Calculated properties

SrAu2GeS2Se2 (space group P21212), P21212 order with 54% unlike pairs
functional: MS2
remark: doubtful: it includes the strain energy of another functional's geometry
energy relative to the C2 order: -4.959 meV/atom

ordered ZnGeP0.5As1.5 (space group No. 42)
functional: HSE06
remark: doubtful: it includes the strain energy of another functional's geometry
energy relative to the C2 order: 31.20 meV/atom